Simulation summary

Within DFT-PBEsol, Hf4GaSnN2 (hafnium gallium tin nitride) (P-6m2) is found to have a formation energy from the elements of -1.18 eV atom⁻¹.
MoWO6 (molybdenum tungsten oxide) (Cmm2) was studied in r2SCAN+rVV10, where its formation energy from the elements equals -2.19 eV atom⁻¹.
Within PET-OMat-S (machine-learned potential), Ca3YAl8 intermetallic (P3m1) is found to have a formation energy from the elements of -0.38 eV atom⁻¹.
Within AM05, Cu2GeSTeSe (P21) (remark: doubtful: it includes the strain energy of another functional's geometry) is found to have a formation energy from the elements of -0.15 eV atom⁻¹.
Within PBEsol+D3(BJ), BaAgBiTe3 (P21/m) (remark: doubtful: it includes the strain energy of another functional's geometry) is found to have a formation energy from the elements of -0.63 eV atom⁻¹.
W4V2CN (P-3m1) was studied in MACE-MPA-0 (machine-learned potential), where its formation energy from the elements equals 0.06 eV atom⁻¹.
Within PBEsol+D3, ZnIn2SnO6 (R3) is found to have a formation energy from the elements of -1.70 eV atom⁻¹.
Within DFT-PBEsol, CaScS2 (R-3m) is found to have a formation energy from the elements of -2.09 eV atom⁻¹.